MnUO4 in Cmmm, rich: O | r2SCAN meta-GGA | γ (most stable face and termination, O-rich limit) 0.57 J m-2